ilmenite LiNbO₃, -2% biaxial strain in the (11-20) plane / HSE06 / lowest optical phonon at the zone centre (negative if imaginary) 174.8 cm⁻¹